Simulation summary

[In(C₇H₅O₂)(H₂O)₅]²⁺ complex in water, pentagonal bipyramidal, singlet, ligand bound by 2 carboxyl O; ligand, in any protonation state: benzoate by ωB97M-V/SMD//B3LYP-D4 with 12 explicit outer waters => Σq_IAO(outer H2O) 0.63 e
[Ru(S₂O₃)(H₂O)₅]⁺ dissolved in water, octahedral, doublet, ligand bound by 1 S; ligand, in any protonation state: thiosulfate by ωB97M-V/SMD//B3LYP-D4 with 12 explicit outer waters => Σq_IAO(outer H2O) 0.51 e
[Ni(C₂H₃N₃)₂(H₂O)₄]²⁺ complex in water, octahedral, triplet, ligand bound by 2 ring N, protonated at ring N ×2; ligand, in any protonation state: 1,2,4-triazole by ωB97M-V/SMD//B3LYP-D4 with 12 explicit outer waters => Σq_IAO(outer H2O) 0.49 e
[Co(NH₃)₂(H₂O)₄]³⁺ in aqueous solution, S = 0 state in an octahedral environment by ωB97M-V/SMD//B3LYP-D4 with 12 explicit outer waters => Σq_IAO(outer H2O) 0.78 e
aqueous [Cr(C3H4N2)(H2O)5]³⁺, octahedral, quartet, ligand bound by 1 ring N, protonated at ring N; ligand, in any protonation state: imidazole by ωB97M-V/SMD//B3LYP-D4 with 12 explicit outer waters => Σq_IAO(outer H2O) 0.90 e
[VO(O₂)₂(H₂O)]- in aqueous media, roughly pentagonal pyramidal, singlet, ligand bound by 4 O; ligand, in any protonation state: peroxide by ωB97M-V/SMD//B3LYP-D4 with 12 explicit outer waters => Σq_IAO(outer H2O) -0.15 e
aqueous [WO2F2(OH)2]²⁻, octahedral, singlet by ωB97M-V/SMD//B3LYP-D4 with 12 explicit outer waters (remark: a structure keeps a stray imaginary mode) => Σq_IAO(outer H2O) -0.42 e
[Mg(C₂H₆O₇P₂)(H₂O)₄] in aqueous solution, octahedral, singlet, ligand bound by 2 phosphoryl O, protonated at alcohol O and phosphoryl O ×2; ligand, in any protonation state: 1-hydroxyethane-1,1-diphosphonate by ωB97M-V/SMD//B3LYP-D4 with 12 explicit outer waters => Σq_IAO(outer H2O) -0.04 e